First-principles data

According to PBE+U, CdFeNbO5 (C2/c) has a formation energy from the elements of -2.15 eV/atom.
At the GGA-PBEsol level, CdSiCS (P3m1) shows an average electron effective mass of 0.32 m₀.
At the GGA-PBE level, karrooite (MgTi2O5) (Cmcm) shows a computed energy band gap of 2.81 eV. As measured, it has a band gap of 3.4 eV (pseudobrookite).
At the PW91+SOC level, Si3GeSn2 (Imm2) (uniaxial [010] strain of +1.5%) shows a density of states N(E) averaged over approximately EF ± 0.2 eV of 0.092 states/eV per atom.
According to GGA-PBE, fcc Fe (Fm-3m) has a maximum local spin moment of 1.079 Bohr magnetons, a polycrystalline shear wave velocity of 4.019 km s⁻¹ and a Debye temperature derived from elastic moduli of 601.5 K. As measured, Fe (Fm-3m) has an ordered moment of 0.7 μB (γ, for Fe, neutron diffraction). As measured, Fe (Im-3m) has a Debye temperature of 460 K (298 K, calorimetric, from heat capacity). As measured, Fe (bcc, Im-3m) has a transverse speed of sound of 3226 m/s, or 3.226 km/s (polycrystal).
At the MACE-MPA-0 (machine-learned potential) level, Ag2CoBi (Fm-3m) (remark: without LO-TO splitting) shows a maximum zone-center phonon frequency (no LO-TO splitting) of 109 cm⁻¹.
At the GGA-PBEsol level, Ag3VO4 (P-1) (+3% equibiaxial strain in (001), other strain components zero) (remark: doubtful: it relaxed to a cell whose proportions differ from the given one's by over 8%) shows a hole effective mass (harmonic mean over directions) of 1.184 m₀, a strain energy Es of 7.342 meV atom⁻¹ and a mean in-plane normal stress in the tension-positive convention of 2.785 GPa.
According to GGA-PBE, K3RbSeTe4 (Imm2) (under biaxial strain of -1% in the (001) plane) has a computed energy band gap of 0.91 eV.
At the GGA-PBE level, hexagonal BaTiO3 (P63/mmc) (-2% uniaxial strain along [0001]) shows an average electron effective mass of 0.67 m₀. When BaTiO3 (P4mm) is measured, the electron mass is 6.5 m_e (n-type).
At the PET-OMat-S (machine-learned potential) level, TlGaPAs (P3m1) shows a VRH shear modulus G of 25.58 GPa, a Young's modulus (Voigt–Reuss–Hill average) of 65.82 GPa, an elastic stiffness c11 of 82.97 GPa, an elastic stiffness c12 of 37.69 GPa, an elastic stiffness c13 of 27.58 GPa and an elastic stiffness c33 of 112.7 GPa.
At the LDA level, Al2AsSb (R3m) shows a volume of 25.5 Å3/atom.
According to GGA-PBE, Pb2HfTiO6 (P4mm) has a volume of 13.9 Å3/atom.
According to r²SCAN, Li2MnN2 (P-3m1) (uniaxial [1-100] strain of -0.75%) has a computed energy band gap of 1.14 eV.
At the GGA-PBE level, double perovskite Ba2MgWO6 (Fm-3m) (-4.5% [001] uniaxial strain, lateral dimensions fixed) shows a computed smallest valence-to-conduction band gap at the same k-point of 2.976 eV.
At the MACE-MPA-0 (machine-learned potential) level, LiBiZr2O6 (C2/m) shows a volume of 15.2 Å3/atom.
At the LDA level, CdI2-type HfS2 (applied [1-100]–[11-20] shear of +2.25%) shows a frequency of the lowest Γ-point optical mode (negative values denote imaginary frequencies) of 151.7 cm⁻¹.
At the r²SCAN level, Cs2SnBrClI4 (I4mm) (under biaxial strain of +1.5% in the (001) plane) shows a strain energy Es of 0.827 meV atom⁻¹ and a mean in-plane normal stress in the tension-positive convention of 0.223 GPa.
At the GGA-PBEsol level, MgCd2ZnSe4 (Amm2) shows a volume of 26.1 Å3/atom.
At the LDA level, SrRu2As2 (I4/mmm) (-3% [100] uniaxial strain, lateral dimensions fixed) shows a density of states N(E) averaged over approximately EF ± 0.2 eV of 0.349 states/eV per atom, a strain energy Es of 11.72 meV atom⁻¹ and a σ (uniaxial, tension positive) of -6.481 GPa.
At the GGA-PBE level, TiCoAl2 (P3m1) shows a frequency of the lowest Γ-point optical mode (negative values denote imaginary frequencies) of 88.24 cm⁻¹.
At the GGA-PBEsol level, Li3Pb (Fm-3m) (cell parameters taken from Li3Ge) shows an elastic stiffness c44 of 48.98 GPa, an isotropic Poisson ratio (VRH) of 0.291, a longitudinal wave speed cL in a polycrystal of 3.907 km s⁻¹, a polycrystalline shear wave velocity of 2.121 km s⁻¹ and a Debye temperature derived from elastic moduli of 288.3 K.
At the BLYP level, Hf3TiO8 (Amm2) shows a volume of 11.5 Å3/atom.
At the RPBE level, Li7SbO6 (R3) (applied [1-100]–[11-20] shear of +2.4%) (remark: doubtful) shows a hole effective mass (harmonic mean over directions) of 4.726 m₀.
According to GGA-PBEsol, Zn2GeSiN4 (Pc) (+2.25% biaxial strain in the (001) plane) has a distance from germanium to the furthest atom in its first coordination sphere of 1.891 Å and a strain component in the direction normal to (001) of -1.442 %.
According to GFN1-xTB (tight binding), wurtzite SiC (under an applied pressure of 5 GPa) has a computed smallest valence-to-conduction band gap at the same k-point of 4.251 eV. In the lab, SiC (3C, F-43m) at ambient pressure shows a smallest direct gap of 6.0 eV (298 K).
According to mBJ, Cd3Ga2O6 (R3m) has an average electron effective mass of 0.33 m₀.
At the HSE06 level, Zn4Se3Te (P3m1) shows a computed energy band gap of 1.53 eV.
At the GGA-PBE level, a freestanding sheet of PtSSe shows an a of 3.659 Å, an average nearest-neighbour interatomic distance of 2.456 Å and a distance between the outermost atomic planes of 2.546 Å.
At the r²SCAN level, Ga6P2AsSb3 (Pmm2) shows a polycrystalline shear wave velocity of 2.856 km s⁻¹ and a Debye temperature derived from elastic moduli of 323.4 K.
According to PBE+D3(BJ), Mo2SSe2Te (P3m1) (under biaxial strain of +0.8% in the (0001) plane) has a volume of 20.4 Å3/atom.
At the GGA-PBE level, SnGe (I-4m2) (+3.6% uniaxial strain along [110]) shows a volume of 24.1 Å3/atom.
At the GGA-PBEsol level, Sc4InN5 (C2/m) (uniaxial [010] strain of -0.5%) shows an average electron effective mass of 0.40 m₀.